- cubic Sc₂O₃ (Ia3̄), N_O–Hᵢ complex, global-minimum configuration found for each charge state: DD-r2SCAN (remark: the pair may not be bound; not checked against measurements) transition level above valence band (+3/0) 1.80 eV, pressure coefficient of the transition level's height above the valence band (+3/0) -13 meV/GPa, pressure coefficient of the transition level's depth below the conduction band (+3/0) 21 meV/GPa
- tetragonal perovskite PbTiO₃, Ir_Ti defect: r2SCAN with HSE06 band edges (remark: spin-orbit coupling matters here, and is left out; less sure for a partly filled d or f shell; the host's gap is unsure) transition level above valence band (+2/+1) 0.64 eV, transition level below conduction band (+2/+1) 2.42 eV, transition level above valence band (+1/0) 1.09 eV, transition level below conduction band (+1/0) 1.97 eV, transition level above valence band (0/-1) 1.35 eV, transition level below conduction band (0/-1) 1.70 eV
- MgZnSe₂ (P4̄m2), Pt_Mg defect, ordered alloy: hybrid DFT (HSE06) (remark: spin-orbit coupling matters here, and is left out; less sure for a partly filled d or f shell; the host's gap may be too narrow) transition level above valence band (+1/0) 0.84 eV, transition level below conduction band (+1/0) 2.10 eV, transition level above valence band (0/-1) 1.91 eV, transition level below conduction band (0/-1) 1.03 eV
- CuAu-I ordered InGaAs₂ (P4̄m2), Fe_Ga defect, overall spin moment 5 μB when the defect charge is 0, 4 μB when it is -1: hybrid DFT (HSE06) transition level above valence band (0/-1) 0.21 eV, transition level below conduction band (0/-1) 0.42 eV
- HfZrO₄ (Pc), S_O defect, at an O site coordinated by 2 Hf and 1 Zr (mean distance 2.11 Å), magnetic moment 0 μB in charge state +2 and 1 μB in charge state +1, metastable configuration in charge state +1: DD-r2SCAN (remark: one charge is never the lowest (negative U)) transition level above valence band (+2/+1) 2.66 eV, transition level below conduction band (+2/+1) 3.67 eV
- HfSiO₄ (I4₁/amd), vanadium-for-Hf substitution, overall spin moment 1 μB when the defect charge is 0, 2 μB when it is -1: DFT (r2SCAN) (remark: this method missed its lab check) transition level above valence band (0/-1) 2.16 eV, transition level below conduction band (0/-1) 3.83 eV
- rhombohedral YOF (R3̄m), vanadium-for-Y substitution: hybrid DFT (HSE06) (remark: less sure for a partly filled d or f shell; the carriers may be the host's own; a charge may not be stable; the host's gap may be too narrow; this method missed its lab check) transition level above valence band (-1/-2) 6.02 eV, transition level below conduction band (-1/-2) 0.62 eV
- α-Al2O3 (R-3c), Re on Al's site, net spin 2 μB at charge 0 and 1 μB at charge -1: hybrid DFT (HSE06) transition level above valence band (0/-1) 6.04 eV, transition level below conduction band (0/-1) 2.07 eV
- t-HfO₂, Co_Hf defect: r2SCAN with HSE06 band edges (remark: less sure for a partly filled d or f shell; the host's gap may be too narrow; this method missed its lab check) transition level above valence band (+6/+4) 1.48 eV, transition level below conduction band (+6/+4) 4.89 eV, transition level above valence band (+4/-1) 1.52 eV, transition level below conduction band (+4/-1) 4.84 eV, transition level above valence band (-1/-2) 2.35 eV, transition level below conduction band (-1/-2) 4.02 eV
- zinc-blende SiGe (F4̄3m), Sb_Si–V_Si complex, chemically ordered alloy, total spin moment of 2 μ_B in the -1 charge state and 1 μ_B in the -2 charge state: hybrid DFT (HSE06) (remark: the same atoms are lower as another defect; the spin is unsure; it has rearranged away from the named sites) transition level above valence band (-1/-2) 0.43 eV, transition level below conduction band (-1/-2) 0.66 eV
- an extra Ir atom in amorphous Si2N2O, mean over cells' lowest sites: HSE06 on r2SCAN geometries (remark: not checked against measurements; a learned potential made the glass; the guest binds to a flaw of the glass in some cells; inside a band) transition level above valence band (+3/+2) -0.21 eV
- beta-Si₃N₄, Sr_Si defect: hybrid DFT (HSE06) (remark: a charge may not be stable; the host's gap may be too narrow) transition level above valence band (0/-1) 1.09 eV, transition level below conduction band (0/-1) 4.68 eV
- alpha-quartz SiO2 (P3221), N on O's site next to interstitial H, net spin 1 μB at charge +1 and 0 μB at charge 0: hybrid DFT (HSE06) transition level above valence band (+1/0) 1.21 eV, transition level below conduction band (+1/0) 6.61 eV
- yttrium aluminum garnet (Y₃Al₅O₁₂), Pdᵢ defect: r2SCAN with HSE06 band edges (remark: a lower state may be missing; less sure for a partly filled d or f shell; the host's gap may be too narrow) transition level above valence band (+2/+1) 2.67 eV, transition level below conduction band (+2/+1) 3.58 eV, transition level above valence band (+1/0) 3.37 eV, transition level below conduction band (+1/0) 2.88 eV
- Al8SbAs7 (F-43m), Ni on Al's site, an ordered alloy, on the 16e site with 3 As + 1 Sb neighbours at a mean 2.49 Å: r2SCAN with HSE06 band edges (remark: less sure for a partly filled d or f shell; this method missed its lab check) transition level above valence band (+1/0) 0.14 eV, transition level below conduction band (+1/0) 1.52 eV, transition level above valence band (0/-1) 0.76 eV, transition level below conduction band (0/-1) 0.90 eV
- wurtzite AlN (P63mc), Ti on Al's site, net spin 0 μB at charge +1 and 1 μB at charge 0: DD-r2SCAN transition level above valence band (+1/0) 3.92 eV, transition level below conduction band (+1/0) 2.72 eV